Relaxed structures from a DFT study of In at the Σ11 (332)[1-10] symmetric tilt grain boundary in fcc Cu

They can include metastable forms and reference structures, such as a clean host or a free molecule. Learned potentials proposed many of the starting structures, and made any amorphous part.

A periodic cell (Cu247In), relaxed in r2SCAN with the first 40 atoms held:
248
Lattice="10.1135 0 0 5.0567 11.8591 0 0 0 24.1077" pbc="T T T"
Cu 1.264 0.145 0.593
Cu 3.793 0.145 0.593
Cu 6.321 0.145 0.593
Cu 8.849 0.145 0.593
Cu 2.528 2.314 0.646
Cu 5.057 2.314 0.646
Cu 7.585 2.314 0.646
Cu 10.113 2.314 0.646
Cu 3.793 4.415 1.07
Cu 6.321 4.415 1.07
Cu 8.849 4.415 1.07
Cu 11.377 4.415 1.07
Cu 5.057 6.715 1.414
Cu 7.585 6.715 1.414
Cu 10.113 6.715 1.414
Cu 12.641 6.715 1.414
Cu 6.321 8.959 1.498
Cu 8.849 8.959 1.498
Cu 11.377 8.959 1.498
Cu 13.906 8.959 1.498
Cu 3.793 3.03 22.609
Cu 6.321 3.03 22.609
Cu 8.849 3.03 22.609
Cu 11.377 3.03 22.609
Cu 2.528 0.786 22.694
Cu 5.057 0.786 22.694
Cu 7.585 0.786 22.694
Cu 10.113 0.786 22.694
Cu 6.321 10.344 23.037
Cu 8.849 10.344 23.037
Cu 11.377 10.344 23.037
Cu 13.906 10.344 23.037
Cu 3.793 6.074 23.515
Cu 6.321 6.074 23.515
Cu 8.849 6.074 23.515
Cu 11.377 6.074 23.515
Cu 5.057 8.244 23.462
Cu 7.585 8.244 23.462
Cu 10.113 8.244 23.462
Cu 12.641 8.244 23.462
Cu 5.057 10.941 2.353
Cu 7.586 10.942 2.357
Cu 10.114 10.943 2.359
Cu 12.641 10.942 2.357
Cu 1.266 1.296 2.694
Cu 3.794 1.295 2.698
Cu 6.321 1.296 2.698
Cu 8.849 1.296 2.693
Cu 2.53 3.436 2.978
Cu 5.057 3.436 2.98
Cu 7.585 3.436 2.978
Cu 10.114 3.436 2.976
Cu 3.793 5.635 3.287
Cu 6.322 5.635 3.287
Cu 8.85 5.637 3.288
Cu 11.378 5.636 3.288
Cu 5.058 7.865 3.571
Cu 7.588 7.867 3.573
Cu 10.114 7.87 3.574
Cu 12.641 7.867 3.573
Cu 6.322 9.916 4.164
Cu 8.85 9.922 4.174
Cu 11.377 9.922 4.174
Cu 13.905 9.916 4.164
Cu 2.528 0.208 4.61
Cu 5.056 0.209 4.617
Cu 7.585 0.208 4.609
Cu 10.113 0.205 4.599
Cu 1.265 2.388 4.909
Cu 3.793 2.388 4.917
Cu 6.321 2.388 4.917
Cu 8.849 2.388 4.909
Cu 2.53 4.568 5.197
Cu 5.058 4.569 5.199
Cu 7.586 4.568 5.196
Cu 10.115 4.568 5.194
Cu 3.794 6.757 5.501
Cu 6.323 6.757 5.501
Cu 8.853 6.759 5.505
Cu 11.378 6.759 5.504
Cu 5.058 8.867 5.997
Cu 7.589 8.87 6.004
Cu 10.115 8.876 6.011
Cu 12.64 8.87 6.005
Cu 6.322 10.964 6.51
Cu 8.849 10.978 6.535
Cu 11.379 10.977 6.535
Cu 13.907 10.964 6.51
Cu 2.531 1.312 6.834
Cu 5.059 1.314 6.845
Cu 7.587 1.312 6.833
Cu 10.116 1.301 6.813
Cu 3.798 3.501 7.125
Cu 6.324 3.501 7.125
Cu 8.853 3.497 7.117
Cu 11.382 3.497 7.117
Cu 2.536 5.674 7.417
Cu 5.06 5.674 7.424
Cu 7.585 5.674 7.416
Cu 10.117 5.671 7.418
Cu 3.796 7.822 7.827
Cu 6.323 7.822 7.827
Cu 8.854 7.821 7.837
Cu 11.379 7.822 7.838
Cu 5.058 9.848 8.467
Cu 7.588 9.853 8.473
Cu 10.114 9.863 8.483
Cu 12.64 9.854 8.473
Cu 1.269 0.209 8.711
Cu 8.849 0.209 8.71
Cu 3.795 0.244 8.755
Cu 6.324 0.244 8.755
Cu 10.119 2.425 9.008
Cu 2.544 2.465 9.047
Cu 7.58 2.465 9.046
Cu 5.062 2.466 9.06
Cu 8.833 4.625 9.332
Cu 11.401 4.624 9.333
Cu 3.802 4.609 9.354
Cu 6.317 4.609 9.354
Cu 5.059 6.832 9.658
Cu 7.575 6.831 9.652
Cu 10.116 6.82 9.658
Cu 12.657 6.831 9.652
Cu 3.794 8.781 10.589
Cu 6.322 8.78 10.59
Cu 8.852 8.768 10.597
Cu 11.377 8.768 10.596
Cu 5.06 11.015 10.627
Cu 7.599 11.007 10.634
Cu 10.117 11.026 10.64
Cu 12.634 11.008 10.634
Cu 1.336 1.375 10.878
Cu 8.794 1.375 10.878
Cu 3.822 1.48 10.961
Cu 6.309 1.48 10.961
Cu 2.607 3.587 11.433
Cu 5.062 3.598 11.431
Cu 7.516 3.588 11.431
In 10.118 3.515 11.517
Cu 3.805 5.794 11.452
Cu 6.315 5.795 11.452
Cu 8.822 5.855 11.46
Cu 11.413 5.855 11.46
Cu 6.318 11.691 12.64
Cu 8.845 11.705 12.637
Cu 11.384 11.705 12.637
Cu 13.912 11.69 12.64
Cu 5.058 9.533 12.715
Cu 7.585 9.54 12.718
Cu 10.115 9.55 12.717
Cu 12.644 9.54 12.717
Cu 3.79 7.441 13.134
Cu 6.323 7.441 13.133
Cu 8.85 7.465 13.16
Cu 11.377 7.465 13.161
Cu 2.536 5.168 13.484
Cu 5.059 5.156 13.473
Cu 7.582 5.167 13.483
Cu 10.116 5.239 13.537
Cu 3.803 2.922 13.616
Cu 6.317 2.922 13.614
Cu 1.3 2.961 13.788
Cu 8.821 2.961 13.787
Cu 2.531 0.9 14.412
Cu 5.058 0.906 14.407
Cu 7.585 0.901 14.411
Cu 10.115 0.906 14.414
Cu 6.319 10.563 14.76
Cu 8.849 10.559 14.756
Cu 11.379 10.559 14.757
Cu 13.909 10.563 14.761
Cu 5.058 8.423 15.049
Cu 7.578 8.426 15.06
Cu 10.114 8.426 15.069
Cu 12.65 8.426 15.06
Cu 3.8 6.234 15.37
Cu 6.314 6.234 15.37
Cu 8.836 6.242 15.394
Cu 11.392 6.242 15.394
Cu 2.546 4.034 15.697
Cu 5.059 4.014 15.664
Cu 7.57 4.033 15.696
Cu 10.115 4.044 15.721
Cu 1.266 1.946 16.238
Cu 3.793 1.943 16.226
Cu 6.322 1.943 16.225
Cu 8.85 1.946 16.237
Cu 7.587 11.649 16.672
Cu 10.115 11.65 16.667
Cu 12.643 11.649 16.671
Cu 5.059 11.651 16.675
Cu 6.321 9.472 16.985
Cu 8.85 9.47 16.986
Cu 11.381 9.47 16.986
Cu 13.911 9.472 16.985
Cu 5.058 7.294 17.284
Cu 7.58 7.293 17.29
Cu 10.114 7.29 17.294
Cu 12.648 7.292 17.29
Cu 3.799 5.106 17.607
Cu 6.318 5.106 17.607
Cu 8.847 5.106 17.623
Cu 11.384 5.106 17.623
Cu 2.531 2.979 18.087
Cu 5.058 2.979 18.078
Cu 7.584 2.979 18.087
Cu 10.114 2.978 18.095
Cu 1.265 0.87 18.589
Cu 3.793 0.87 18.585
Cu 6.32 0.87 18.585
Cu 8.848 0.87 18.588
Cu 5.058 10.538 18.903
Cu 7.586 10.537 18.901
Cu 10.114 10.537 18.899
Cu 12.643 10.537 18.901
Cu 3.793 8.357 19.201
Cu 6.32 8.357 19.201
Cu 8.848 8.355 19.202
Cu 11.378 8.355 19.202
Cu 5.056 6.178 19.515
Cu 7.583 6.176 19.519
Cu 10.113 6.175 19.523
Cu 12.644 6.176 19.52
Cu 3.794 4.014 19.929
Cu 6.32 4.014 19.928
Cu 8.848 4.012 19.936
Cu 11.379 4.012 19.936
Cu 2.529 1.959 20.532
Cu 5.057 1.96 20.53
Cu 7.584 1.959 20.532
Cu 10.113 1.958 20.534
Cu 6.322 11.589 20.812
Cu 8.851 11.59 20.81
Cu 11.379 11.59 20.81
Cu 13.907 11.589 20.811
Cu 5.057 9.391 21.127
Cu 7.585 9.391 21.126
Cu 10.114 9.391 21.125
Cu 12.642 9.391 21.126
Cu 3.794 7.249 21.422
Cu 6.321 7.249 21.422
Cu 8.85 7.249 21.423
Cu 11.379 7.249 21.424
Cu 2.53 5.019 21.752
Cu 5.057 5.019 21.75
Cu 7.584 5.019 21.752
Cu 10.114 5.019 21.754

A periodic cell (Cu247In), relaxed in r2SCAN with the first 40 atoms held:
248
Lattice="10.1135 0 0 5.0567 11.8591 0 0 0 24.1077" pbc="T T T"
Cu 1.264 0.145 0.593
Cu 3.793 0.145 0.593
Cu 6.321 0.145 0.593
Cu 8.849 0.145 0.593
Cu 2.528 2.314 0.646
Cu 5.057 2.314 0.646
Cu 7.585 2.314 0.646
Cu 10.113 2.314 0.646
Cu 3.793 4.415 1.07
Cu 6.321 4.415 1.07
Cu 8.849 4.415 1.07
Cu 11.377 4.415 1.07
Cu 5.057 6.715 1.414
Cu 7.585 6.715 1.414
Cu 10.113 6.715 1.414
Cu 12.641 6.715 1.414
Cu 6.321 8.959 1.498
Cu 8.849 8.959 1.498
Cu 11.377 8.959 1.498
Cu 13.906 8.959 1.498
Cu 3.793 3.03 22.609
Cu 6.321 3.03 22.609
Cu 8.849 3.03 22.609
Cu 11.377 3.03 22.609
Cu 2.528 0.786 22.694
Cu 5.057 0.786 22.694
Cu 7.585 0.786 22.694
Cu 10.113 0.786 22.694
Cu 6.321 10.344 23.037
Cu 8.849 10.344 23.037
Cu 11.377 10.344 23.037
Cu 13.906 10.344 23.037
Cu 3.793 6.074 23.515
Cu 6.321 6.074 23.515
Cu 8.849 6.074 23.515
Cu 11.377 6.074 23.515
Cu 5.057 8.244 23.462
Cu 7.585 8.244 23.462
Cu 10.113 8.244 23.462
Cu 12.641 8.244 23.462
Cu 5.057 10.945 2.361
Cu 7.583 10.945 2.354
Cu 10.114 10.945 2.35
Cu 12.644 10.945 2.354
Cu 1.262 1.299 2.695
Cu 3.791 1.303 2.692
Cu 6.323 1.302 2.692
Cu 8.852 1.3 2.695
Cu 2.528 3.442 2.977
Cu 5.056 3.444 2.98
Cu 7.585 3.442 2.977
Cu 10.113 3.441 2.974
Cu 3.794 5.644 3.29
Cu 6.32 5.644 3.291
Cu 8.849 5.64 3.283
Cu 11.379 5.64 3.284
Cu 5.058 7.881 3.572
Cu 7.585 7.877 3.571
Cu 10.114 7.873 3.567
Cu 12.644 7.877 3.571
Cu 6.322 9.933 4.177
Cu 8.848 9.929 4.159
Cu 11.378 9.929 4.16
Cu 13.905 9.933 4.178
Cu 2.522 0.22 4.605
Cu 5.056 0.221 4.596
Cu 7.59 0.22 4.605
Cu 10.112 0.215 4.622
Cu 1.261 2.399 4.909
Cu 3.791 2.399 4.91
Cu 6.321 2.399 4.91
Cu 8.851 2.399 4.909
Cu 2.531 4.577 5.195
Cu 5.057 4.581 5.203
Cu 7.583 4.576 5.196
Cu 10.114 4.575 5.189
Cu 3.796 6.778 5.505
Cu 6.321 6.778 5.505
Cu 8.847 6.764 5.492
Cu 11.382 6.765 5.492
Cu 5.058 8.897 6.01
Cu 7.587 8.893 6.006
Cu 10.114 8.876 5.979
Cu 12.641 8.893 6.007
Cu 8.838 11 6.496
Cu 11.388 11 6.497
Cu 6.321 10.99 6.552
Cu 13.905 10.989 6.553
Cu 2.518 1.335 6.825
Cu 5.058 1.329 6.824
Cu 7.598 1.335 6.825
Cu 10.114 1.331 6.84
Cu 3.797 3.507 7.125
Cu 6.321 3.507 7.125
Cu 8.852 3.513 7.12
Cu 11.38 3.512 7.12
Cu 2.538 5.681 7.412
Cu 5.059 5.691 7.424
Cu 7.58 5.681 7.412
Cu 10.116 5.676 7.403
Cu 8.843 7.82 7.811
Cu 11.386 7.82 7.811
Cu 3.798 7.854 7.832
Cu 6.32 7.854 7.832
Cu 10.112 9.855 8.321
Cu 5.056 9.886 8.514
Cu 7.596 9.874 8.509
Cu 12.63 9.872 8.512
Cu 3.754 0.288 8.707
Cu 6.364 0.288 8.707
Cu 1.253 0.276 8.762
Cu 8.864 0.276 8.763
Cu 2.525 2.482 9.057
Cu 5.06 2.467 9.062
Cu 7.594 2.482 9.057
Cu 10.116 2.487 9.06
Cu 3.798 4.618 9.347
Cu 6.318 4.618 9.347
Cu 8.848 4.627 9.343
Cu 11.382 4.626 9.343
Cu 7.569 6.825 9.629
Cu 10.114 6.82 9.616
Cu 12.66 6.826 9.629
Cu 5.058 6.845 9.651
Cu 3.796 8.788 10.615
Cu 6.315 8.789 10.614
In 10.116 10.941 10.628
Cu 5.058 11.07 10.669
Cu 7.505 11.069 10.67
Cu 12.726 11.07 10.671
Cu 8.815 8.59 10.784
Cu 11.409 8.588 10.786
Cu 1.262 1.544 10.988
Cu 8.865 1.544 10.988
Cu 3.774 1.565 11.002
Cu 6.353 1.564 11.002
Cu 2.522 3.664 11.389
Cu 5.06 3.652 11.39
Cu 7.599 3.664 11.389
Cu 10.117 3.664 11.387
Cu 3.797 5.83 11.444
Cu 6.321 5.83 11.444
Cu 8.851 5.856 11.44
Cu 11.381 5.856 11.44
Cu 5.055 9.584 12.731
Cu 6.304 11.775 12.684
Cu 8.807 11.78 12.71
Cu 11.418 11.781 12.712
Cu 13.921 11.776 12.685
Cu 7.572 9.585 12.76
Cu 12.65 9.586 12.761
Cu 10.111 9.545 12.863
Cu 3.79 7.469 13.128
Cu 6.316 7.469 13.129
Cu 8.839 7.444 13.175
Cu 11.38 7.444 13.175
Cu 1.265 2.905 13.511
Cu 3.793 2.896 13.51
Cu 6.324 2.895 13.509
Cu 8.853 2.904 13.511
Cu 2.528 5.155 13.451
Cu 5.057 5.157 13.451
Cu 7.585 5.155 13.451
Cu 10.114 5.153 13.451
Cu 5.056 0.946 14.464
Cu 2.515 0.958 14.471
Cu 7.598 0.958 14.473
Cu 10.114 0.96 14.467
Cu 6.316 10.585 14.779
Cu 8.842 10.585 14.806
Cu 11.379 10.585 14.807
Cu 13.906 10.585 14.779
Cu 5.054 8.428 15.047
Cu 7.581 8.427 15.064
Cu 10.111 8.412 15.098
Cu 12.641 8.427 15.064
Cu 3.79 6.215 15.342
Cu 6.32 6.215 15.342
Cu 8.848 6.201 15.36
Cu 11.376 6.201 15.36
Cu 2.53 3.97 15.61
Cu 5.058 3.973 15.609
Cu 7.584 3.969 15.611
Cu 10.114 3.969 15.614
Cu 1.264 1.943 16.29
Cu 3.794 1.94 16.281
Cu 6.32 1.939 16.281
Cu 8.851 1.943 16.29
Cu 5.057 11.646 16.697
Cu 7.582 11.646 16.703
Cu 10.113 11.646 16.708
Cu 12.644 11.646 16.704
Cu 6.32 9.46 16.987
Cu 8.848 9.459 17.005
Cu 11.38 9.458 17.005
Cu 13.907 9.46 16.988
Cu 5.056 7.27 17.262
Cu 7.585 7.268 17.269
Cu 10.113 7.261 17.285
Cu 12.641 7.268 17.27
Cu 3.794 5.074 17.561
Cu 6.322 5.074 17.561
Cu 8.85 5.068 17.571
Cu 11.379 5.068 17.571
Cu 2.531 2.976 18.106
Cu 5.057 2.978 18.103
Cu 7.583 2.976 18.107
Cu 10.114 2.975 18.111
Cu 1.262 0.861 18.615
Cu 3.791 0.862 18.615
Cu 6.32 0.862 18.615
Cu 8.849 0.861 18.615
Cu 5.056 10.521 18.91
Cu 7.583 10.522 18.915
Cu 10.113 10.522 18.919
Cu 12.643 10.522 18.915
Cu 3.791 8.335 19.191
Cu 6.319 8.335 19.191
Cu 8.847 8.334 19.2
Cu 11.376 8.334 19.2
Cu 5.056 6.155 19.488
Cu 7.584 6.154 19.491
Cu 10.113 6.151 19.499
Cu 12.642 6.154 19.492
Cu 3.793 4.013 19.934
Cu 6.32 4.013 19.934
Cu 8.848 4.011 19.937
Cu 11.378 4.01 19.938
Cu 2.528 1.959 20.544
Cu 5.056 1.96 20.543
Cu 7.584 1.959 20.543
Cu 10.113 1.959 20.544
Cu 6.321 11.579 20.821
Cu 8.849 11.579 20.822
Cu 11.378 11.579 20.822
Cu 13.907 11.579 20.821
Cu 5.057 9.375 21.126
Cu 7.584 9.375 21.128
Cu 10.113 9.375 21.13
Cu 12.642 9.375 21.128
Cu 3.794 7.232 21.41
Cu 6.321 7.232 21.41
Cu 8.849 7.232 21.413
Cu 11.379 7.232 21.413
Cu 2.529 5.018 21.752
Cu 5.057 5.019 21.751
Cu 7.585 5.018 21.751
Cu 10.114 5.017 21.753

A periodic cell (Cu247In), relaxed in r2SCAN with the first 40 atoms held:
248
Lattice="10.1135 0 0 5.0567 11.8591 0 0 0 24.1077" pbc="T T T"
Cu 1.264 0.145 0.593
Cu 3.793 0.145 0.593
Cu 6.321 0.145 0.593
Cu 8.849 0.145 0.593
Cu 2.528 2.314 0.646
Cu 5.057 2.314 0.646
Cu 7.585 2.314 0.646
Cu 10.113 2.314 0.646
Cu 3.793 4.415 1.07
Cu 6.321 4.415 1.07
Cu 8.849 4.415 1.07
Cu 11.377 4.415 1.07
Cu 5.057 6.715 1.414
Cu 7.585 6.715 1.414
Cu 10.113 6.715 1.414
Cu 12.641 6.715 1.414
Cu 6.321 8.959 1.498
Cu 8.849 8.959 1.498
Cu 11.377 8.959 1.498
Cu 13.906 8.959 1.498
Cu 3.793 3.03 22.609
Cu 6.321 3.03 22.609
Cu 8.849 3.03 22.609
Cu 11.377 3.03 22.609
Cu 2.528 0.786 22.694
Cu 5.057 0.786 22.694
Cu 7.585 0.786 22.694
Cu 10.113 0.786 22.694
Cu 6.321 10.344 23.037
Cu 8.849 10.344 23.037
Cu 11.377 10.344 23.037
Cu 13.906 10.344 23.037
Cu 3.793 6.074 23.515
Cu 6.321 6.074 23.515
Cu 8.849 6.074 23.515
Cu 11.377 6.074 23.515
Cu 5.057 8.244 23.462
Cu 7.585 8.244 23.462
Cu 10.113 8.244 23.462
Cu 12.641 8.244 23.462
Cu 5.056 10.945 2.355
Cu 7.587 10.945 2.356
Cu 10.114 10.946 2.364
Cu 12.642 10.945 2.363
Cu 1.264 1.298 2.696
Cu 3.795 1.296 2.7
Cu 6.321 1.292 2.707
Cu 8.847 1.296 2.7
Cu 2.529 3.439 2.978
Cu 5.058 3.437 2.976
Cu 7.583 3.438 2.976
Cu 10.113 3.439 2.978
Cu 3.791 5.638 3.285
Cu 6.321 5.637 3.28
Cu 8.851 5.639 3.284
Cu 11.378 5.641 3.29
Cu 5.054 7.873 3.566
Cu 7.59 7.874 3.567
Cu 10.116 7.883 3.57
Cu 12.641 7.882 3.569
Cu 6.32 9.919 4.155
Cu 8.848 9.934 4.178
Cu 11.377 9.938 4.181
Cu 13.906 9.934 4.177
Cu 2.53 0.214 4.612
Cu 5.055 0.212 4.637
Cu 7.584 0.212 4.637
Cu 10.109 0.214 4.611
Cu 1.264 2.397 4.912
Cu 3.801 2.401 4.911
Cu 6.32 2.396 4.92
Cu 8.839 2.401 4.911
Cu 2.527 4.572 5.2
Cu 5.057 4.577 5.193
Cu 7.585 4.577 5.193
Cu 10.114 4.572 5.2
Cu 3.788 6.766 5.491
Cu 6.322 6.765 5.484
Cu 8.856 6.766 5.491
Cu 11.378 6.771 5.5
Cu 5.051 8.877 5.995
Cu 7.591 8.877 5.995
Cu 10.116 8.895 6.006
Cu 12.64 8.895 6.006
Cu 6.32 10.949 6.479
Cu 8.847 10.979 6.572
Cu 11.376 10.984 6.575
Cu 13.906 10.98 6.57
Cu 2.567 1.355 6.812
Cu 10.077 1.355 6.812
Cu 5.069 1.332 6.855
Cu 7.575 1.332 6.855
Cu 3.805 3.523 7.13
Cu 6.323 3.52 7.127
Cu 8.842 3.522 7.13
Cu 11.38 3.513 7.137
Cu 2.528 5.683 7.418
Cu 5.06 5.691 7.408
Cu 7.587 5.691 7.408
Cu 10.118 5.683 7.418
Cu 3.78 7.82 7.803
Cu 6.322 7.822 7.794
Cu 8.865 7.82 7.803
Cu 11.379 7.836 7.818
Cu 5.024 9.782 8.542
Cu 7.616 9.781 8.542
Cu 10.12 9.85 8.534
Cu 12.634 9.85 8.534
In 1.265 0.261 8.824
Cu 3.875 0.264 8.796
Cu 6.321 0.264 8.789
Cu 8.768 0.263 8.795
Cu 5.068 2.498 9.076
Cu 7.58 2.498 9.075
Cu 2.562 2.556 9.103
Cu 10.086 2.557 9.102
Cu 3.81 4.67 9.35
Cu 6.323 4.653 9.342
Cu 8.836 4.67 9.35
Cu 11.38 4.667 9.359
Cu 5.061 6.884 9.64
Cu 7.583 6.884 9.64
Cu 10.116 6.871 9.649
Cu 12.642 6.871 9.649
Cu 3.779 8.758 10.685
Cu 6.32 8.766 10.693
Cu 8.861 8.757 10.685
Cu 11.377 8.783 10.66
Cu 4.998 10.978 10.733
Cu 7.645 10.977 10.734
Cu 10.131 11.046 10.687
Cu 12.625 11.047 10.686
Cu 3.799 1.543 11.013
Cu 6.329 1.536 10.997
Cu 8.858 1.543 11.011
Cu 1.272 1.63 11.143
Cu 2.547 3.704 11.408
Cu 5.063 3.662 11.39
Cu 7.586 3.662 11.39
Cu 10.103 3.703 11.408
Cu 6.323 5.85 11.437
Cu 3.804 5.87 11.445
Cu 8.842 5.869 11.445
Cu 11.38 5.873 11.453
Cu 6.319 11.711 12.67
Cu 8.859 11.749 12.683
Cu 13.893 11.75 12.682
Cu 11.376 11.757 12.678
Cu 5.051 9.56 12.789
Cu 7.587 9.56 12.789
Cu 10.114 9.581 12.762
Cu 12.638 9.581 12.762
Cu 3.784 7.468 13.158
Cu 6.318 7.454 13.154
Cu 8.851 7.467 13.158
Cu 11.375 7.48 13.156
Cu 1.266 2.938 13.537
Cu 3.793 2.921 13.527
Cu 6.323 2.915 13.518
Cu 8.852 2.921 13.527
Cu 2.53 5.184 13.459
Cu 5.057 5.166 13.451
Cu 7.585 5.166 13.45
Cu 10.112 5.184 13.459
Cu 2.523 0.951 14.427
Cu 5.057 0.955 14.444
Cu 7.584 0.955 14.443
Cu 10.118 0.951 14.427
Cu 6.319 10.583 14.795
Cu 8.847 10.587 14.79
Cu 11.376 10.589 14.784
Cu 13.904 10.588 14.789
Cu 5.057 8.426 15.074
Cu 7.582 8.426 15.075
Cu 10.111 8.434 15.071
Cu 12.641 8.435 15.07
Cu 3.794 6.22 15.358
Cu 6.32 6.214 15.355
Cu 8.845 6.22 15.358
Cu 11.376 6.225 15.358
Cu 2.53 3.991 15.618
Cu 5.058 3.983 15.614
Cu 7.586 3.983 15.614
Cu 10.114 3.991 15.618
Cu 1.264 1.947 16.254
Cu 3.789 1.946 16.257
Cu 6.321 1.946 16.265
Cu 8.854 1.946 16.257
Cu 5.057 11.658 16.69
Cu 7.585 11.658 16.69
Cu 10.113 11.655 16.692
Cu 12.642 11.655 16.692
Cu 6.322 9.468 16.999
Cu 8.849 9.468 16.997
Cu 11.378 9.469 16.994
Cu 13.907 9.469 16.996
Cu 5.058 7.275 17.277
Cu 7.583 7.275 17.277
Cu 10.112 7.278 17.276
Cu 12.642 7.278 17.276
Cu 3.795 5.08 17.57
Cu 6.322 5.078 17.57
Cu 8.85 5.08 17.571
Cu 11.379 5.082 17.571
Cu 2.527 2.979 18.091
Cu 5.055 2.978 18.092
Cu 7.587 2.978 18.092
Cu 10.114 2.978 18.091
Cu 1.263 0.87 18.605
Cu 3.791 0.869 18.605
Cu 6.319 0.868 18.607
Cu 8.848 0.869 18.605
Cu 5.056 10.532 18.91
Cu 7.585 10.532 18.91
Cu 10.113 10.53 18.911
Cu 12.641 10.531 18.911
Cu 3.791 8.343 19.197
Cu 6.319 8.343 19.199
Cu 8.847 8.343 19.197
Cu 11.375 8.343 19.196
Cu 5.056 6.159 19.496
Cu 7.584 6.159 19.497
Cu 10.112 6.16 19.495
Cu 12.641 6.16 19.495
Cu 3.792 4.013 19.928
Cu 6.321 4.012 19.927
Cu 8.85 4.013 19.928
Cu 11.377 4.013 19.928
Cu 2.528 1.962 20.54
Cu 5.056 1.962 20.54
Cu 7.585 1.962 20.54
Cu 10.113 1.962 20.54
Cu 6.321 11.585 20.818
Cu 8.85 11.585 20.818
Cu 11.378 11.584 20.819
Cu 13.906 11.584 20.818
Cu 5.056 9.381 21.127
Cu 7.585 9.381 21.127
Cu 10.113 9.38 21.127
Cu 12.641 9.38 21.127
Cu 3.793 7.236 21.413
Cu 6.321 7.236 21.414
Cu 8.85 7.236 21.413
Cu 11.378 7.236 21.413
Cu 2.529 5.018 21.749
Cu 5.057 5.017 21.748
Cu 7.585 5.017 21.748
Cu 10.113 5.017 21.749
